First-principles data

Calculations on YMgScS4 [Imma, orthorhombic] with r2SCAN with the gap of HSE06, with independent particles yield a 193 nm k value of the film of 1.33 and a n (film, λ = 193 nm) of 2.53.
Calculations on Co2PtAl3 [P-3m1, trigonal] with r2SCAN, with independent particles yield a 193 nm k value of the film of 1.90, a n (film, λ = 193 nm) of 2.16 and a thickness for OD 3 at 193 nm of 55 nm.
Calculations on MgS2 [Pa-3, cubic] with r2SCAN with the gap of HSE06, with independent particles yield a 193 nm k value of the film of 0.29 and a n (film, λ = 193 nm) of 3.41.
With r2SCAN with the gap of HSE06, with independent particles, we obtain for ordered Ga0.25Al0.75N [Cm, monoclinic] a 193 nm k value of the film of 0.22 and a n (film, λ = 193 nm) of 2.58.
Calculations on BiGeSbO5 [Cc, monoclinic] with r2SCAN+rVV10 with the gap of HSE06, with independent particles yield a 193 nm k value of the film of 1.04 and a n (film, λ = 193 nm) of 2.66.
Calculations on Hg3Te2S [Imm2, orthorhombic] with r2SCAN+rVV10, with independent particles yield a 193 nm k value of the film of 1.90 and a n (film, λ = 193 nm) of 1.90.
Calculations on Hg3As4O8 [P21/c, monoclinic] with r2SCAN+rVV10 with the gap of HSE06, with independent particles yield a 193 nm k value of the film of 1.10 and a n (film, λ = 193 nm) of 2.18.
Calculations on neodymium nitride (NdN) [R3m, rhombohedral] with r2SCAN with the gap of HSE06, with independent particles yield a 193 nm k value of the film of 1.09 and a n (film, λ = 193 nm) of 2.66.